Computed values

scalar-relativistic CCSD(T) run on single gas-phase pair of neutral O and Te atoms, lowest-lying state found, measured from the free-atom dissociation limit (remark: not checked against measurements) finished: interaction energy ΔE_int at 0.2 Å = 7706.9 eV, interaction energy ΔE_int at 0.25 Å = 4751.8 eV, interaction energy ΔE_int at 0.3 Å = 3126.5 eV, interaction energy ΔE_int at 0.35 Å = 2178.4 eV, interaction energy ΔE_int at 0.4 Å = 1574.6 eV, interaction energy ΔE_int at 0.45 Å = 1151.9 eV
scalar-relativistic Hartree-Fock run on an isolated pair of neutral N and Au atoms, lowest electronic state found, relative to the separate atoms (remark: not checked against measurements) finished: interaction energy ΔE_int at 0.2 Å = 8666.2 eV, interaction energy ΔE_int at 0.25 Å = 5358.6 eV, interaction energy ΔE_int at 0.3 Å = 3495.0 eV, interaction energy ΔE_int at 0.35 Å = 2346.8 eV, interaction energy ΔE_int at 0.4 Å = 1631.8 eV, interaction energy ΔE_int at 0.45 Å = 1170.9 eV
scalar-relativistic LDA run on single gas-phase pair of neutral S and Sb atoms, lowest-lying state found, measured from the free-atom dissociation limit (remark: not checked against measurements) finished: interaction energy ΔE_int at 1.2 Å = 57.94 eV, interaction energy ΔE_int at 1.3 Å = 37.52 eV, interaction energy ΔE_int at 1.4 Å = 23.14 eV, interaction energy ΔE_int at 1.5 Å = 13.10 eV, interaction energy ΔE_int at 1.6 Å = 6.237 eV, interaction energy ΔE_int at 1.8 Å = -1.298 eV
scalar-relativistic CCSD(T) run on single gas-phase pair of neutral Li and Tl atoms, lowest-lying state found, measured from the free-atom dissociation limit (remark: not checked against measurements) finished: interaction energy ΔE_int at 0.3 Å = 1610.2 eV, interaction energy ΔE_int at 0.35 Å = 1108.7 eV, interaction energy ΔE_int at 0.4 Å = 782.6 eV, interaction energy ΔE_int at 0.45 Å = 566.0 eV, interaction energy ΔE_int at 0.5 Å = 419.3 eV, interaction energy ΔE_int at 0.6 Å = 245.4 eV
scalar-relativistic MP2 run on single gas-phase pair of neutral Mo and Os atoms, lowest-lying state found, measured from the free-atom dissociation limit (remark: not checked against measurements; lacks spin-orbit coupling, which matters here; less sure, as one determinant describes the pair poorly; far from CCSD(T), as second order isn't enough) finished: interaction energy ΔE_int at 1.6 Å = 0.405 eV, interaction energy ΔE_int at 1.8 Å = -5.477 eV
scalar-relativistic CCSD(T) run on an isolated pair of neutral Ti and Mo atoms, lowest electronic state found, relative to the separate atoms (remark: not checked against measurements) finished: interaction energy ΔE_int at 1.4 Å = 9.199 eV, interaction energy ΔE_int at 1.5 Å = 3.591 eV, interaction energy ΔE_int at 1.6 Å = 0.666 eV, interaction energy ΔE_int at 1.8 Å = -1.617 eV, interaction energy ΔE_int at 2 Å = -2.068 eV
scalar-relativistic Hartree-Fock run on an isolated pair of neutral Ne and K atoms, lowest electronic state found, relative to the separate atoms (remark: not checked against measurements) finished: interaction energy ΔE_int at 1.5 Å = 9.017 eV, interaction energy ΔE_int at 1.6 Å = 6.114 eV, interaction energy ΔE_int at 1.8 Å = 2.780 eV, interaction energy ΔE_int at 2 Å = 1.280 eV, interaction energy ΔE_int at 2.2 Å = 0.620 eV, interaction energy ΔE_int at 2.4 Å = 0.332 eV
scalar-relativistic MP2 run on an isolated pair of neutral S and Ir atoms, lowest electronic state found, relative to the separate atoms (remark: not checked against measurements; lacks spin-orbit coupling, which matters here) finished: interaction energy ΔE_int at 1 Å = 124.0 eV, interaction energy ΔE_int at 1.1 Å = 75.02 eV, interaction energy ΔE_int at 1.2 Å = 44.19 eV, interaction energy ΔE_int at 1.3 Å = 24.84 eV, interaction energy ΔE_int at 1.4 Å = 12.65 eV, interaction energy ΔE_int at 1.5 Å = 5.015 eV